Within PBE, cubic CuPt3Al12 (space group Im-3m, cubic) is found to have a formation enthalpy of -0.36 eV per atom.
La2Ni2In (space group P4/mbm) was studied in PBE, where its formation enthalpy equals -0.46 eV per atom.